Simulation summary

We ran r2SCAN on a (0001) slab of In2Hf4N3 (#166) and found that its r2SCAN E_act for surface dissociation of H2 (gas-phase initial state) is 0.82 eV, its transition-state (TS) energy for H2 splitting at the r2SCAN level is 0.82 eV and its r2SCAN energy of H2 fragments coadsorbed on neighboring sites is 0.10 eV. When La2PO2 (#2) is calculated with r2SCAN, the crystal density is 5.19 g cm⁻³ and the atomization energy per atom is 6.33 eV atom⁻¹. We ran r2SCAN on NdRh2As2 (#129) (remark: 4f levels left out) and found that its calculated bandgap energy is 0.00 eV. As measured, CaAl2O4 (P21/c) has a formation enthalpy of -2326.3 kJ/mol (298.15 K). We ran r2SCAN on calcium ferrite-type CaAl2O4 (#62) and found that its formation energy from the elements is -3.29 eV atom⁻¹.